DFT results

crystal, case, theory, remark, quadrupole coupling constant C_Q of ¹¹⁵In [MHz], asymmetry parameter η of the electric field gradient tensor
a-InGaZnO4 (cooling rate 270 K/ps), "In atom (bonded to 6 O at 2.07 to 2.35 Å), undefected host, quenched structure no. 6", r2SCAN, "such values missed their lab check, which had only other elements; a learned potential made the glass", 275, 0.53